According to r2SCAN, cristobalite-type boron phosphate (+1.5% biaxial strain in the (001) plane, other dimensions held) (remark: doubtful) has a hole conductivity effective mass (directional harmonic mean) of 3.692 m_0.